Zr (space group No. 194), (0001) I2 intrinsic stacking fault, normal strain of −3% across the plane (negative = compressive), σ_⊥ held at the resulting value and its work included by PBEsol on r²SCAN geometries (remark: not checked against measurements) -> fault energy per unit area 198 mJ/m²
Cu (space group Fm-3m), intrinsic stacking fault on (111), under 3% tensile strain along the plane's normal, counting the work against that constant stress by PBEsol on r²SCAN geometries (remark: not checked against measurements) -> fault energy per unit area 37.6 mJ/m²